crystal & case & functional & remark & generalized stacking fault energy (enthalpy) relative to AbA BcB [meV per unit cell] \\
\hline
AbA AbA-stacked MoSSe bilayer with the lower layer ordered Se-Mo-S and the upper layer S-Mo-Se, from the bottom & at 2 GPa vertical pressure, sites listed from the bottom up, capitals for anions & HSE06-D3(BJ) on r2SCAN+rVV10 geometries & not checked against measurements; sensitive to the layer spacing, which this method didn't relax & 199.00 \\